First-principles data

1. Si4BAsO12 in P1: r2SCAN optical dielectric constant calculated with r2SCAN 2.62
2. Y₂MoTe₃O₁₂(100) surface in Pnma, #62: HSE06, with the vacuum from r2SCAN+rVV10 ionization potential from the HSE06 hybrid functional 7.49 eV, E_vac − E_CBM (HSE06, most stable face) 3.35 eV